According to PBE, a germanium dopant on a nitrogen site in beta-TaNO (P2_1/c, No. 14) (1 in 8) has a cell length a of 5.100 Å, a unit-cell edge length b of 5.224 Å, a lattice parameter c of 5.421 Å, an average distance from the dopant site to its 4 nearest neighbors of 2.336 Å and a per-atom volume change ΔV/V0 of 7.028 %.

According to r2SCAN, hexagonal ScCu2N2I (P-6m2, No. 187) has a cell length a of 3.267 Å and a lattice parameter c of 9.427 Å.

According to PBE, trigonal Ga3PAsSb (P3m1, No. 156) has a cell length a of 4.124 Å and a lattice parameter c of 10.10 Å.

According to PBE, a tantalum dopant on a titanium site (site 2 of 2) in trigonal Ti2Si3C5 (P3m1, No. 156) (1 in 6) has a cell length a of 3.191 Å, a lattice parameter c of 13.27 Å, an average distance from the dopant site to its 4 nearest neighbors of 2.040 Å and a per-atom volume change ΔV/V0 of 0.837 %.

At the PBE level, a vanadium dopant on a germanium site in tetragonal GeSi2N4 (I-42d, No. 122) (1 in 4) shows a cell length a of 6.595 Å, a lattice parameter c of 6.700 Å, an average distance from the dopant site to its 4 nearest neighbors of 1.886 Å and a per-atom volume change ΔV/V0 of 0.673 %.

According to PBEsol, Nb4C3 (R-3m) has a cell length a of 3.123 Å and a lattice parameter c of 30.42 Å. Experiment gives it a = 3.14, c = 30.1 Å (laitakarite type).

According to PBEsol, a nickel dopant on a rhodium site in alpha-Rh2O3 (1 in 16) has a cell length a of 5.105 Å, a lattice parameter c of 13.80 Å, an average distance from the dopant site to its 6 nearest neighbors of 2.015 Å and a per-atom volume change ΔV/V0 of -0.810 %.

According to PBEsol, a gallium dopant on a lead site (site 2 of 2) in trigonal Pb2Ge5Si5 (P3m1, No. 156) (1 in 6) has a cell length a of 4.040 Å, a lattice parameter c of 20.03 Å, an average distance from the dopant site to its 3 nearest neighbors of 2.346 Å and a per-atom volume change ΔV/V0 of -2.137 %.

According to PBEsol, SiGe2N4 (P21/m) has a cell length a of 7.884 Å, a unit-cell edge length b of 3.024 Å and a lattice parameter c of 7.916 Å.

At the PBEsol level, Ge substituting for Ga (site 3 of 4) in Ga4SbAs3 (P3m1) (1 in 16) shows a cell length a of 4.110 Å, a lattice parameter c of 13.42 Å, an average distance from the dopant site to its 4 nearest neighbors of 2.568 Å and a per-atom volume change ΔV/V0 of 0.553 %.

At the PBEsol level, monoclinic Ga2Al2AsSb3 (Cm, No. 8) shows a cell length a of 14.10 Å, a unit-cell edge length b of 4.260 Å, a lattice parameter c of 7.362 Å, a calculated density of 4.836 g/cm3, a mean nearest-neighbour (NN) spacing of 2.554 Å and a lattice parameter β (conventional cell) of 100.2 deg.

According to PBE, a tantalum dopant on a titanium site in FeB-type TiSi (Pnma, No. 62) (6.25% Ta) has a cell length a of 6.528 Å, a unit-cell edge length b of 3.654 Å, a lattice parameter c of 5.012 Å, an average distance from the dopant site to its 7 nearest neighbors of 2.653 Å and a per-atom volume change ΔV/V0 of 0.126 %.

According to PBEsol, a gallium dopant on an iron site in tetragonal Fe2CoPd (P4/mmm, No. 123) (1 in 16) has a cell length a of 2.698 Å, a lattice parameter c of 6.679 Å, an average distance from the dopant site to its 13 nearest neighbors of 2.645 Å and a per-atom volume change ΔV/V0 of 0.374 %.

According to PBE, willemite-II Si3N4 has a cell length a of 6.490 Å.

According to LDA, tetragonal BaPbTi2O6 (I4mm, No. 107) has a cell length a of 5.520 Å, a lattice parameter c of 7.978 Å, a calculated density of 7.328 g/cm3, a mean nearest-neighbour (NN) spacing of 2.043 Å and an average distance from Ti to its 6 nearest neighbors of 1.971 Å.

According to PBEsol, a zinc dopant on a silicon site in tetragonal WGeSi (P4/mmm, No. 123) (25% Zn) has a cell length a of 3.244 Å, a lattice parameter c of 8.143 Å, an average distance from the dopant site to its 10 nearest neighbors of 2.673 Å and a per-atom volume change ΔV/V0 of 0.987 %.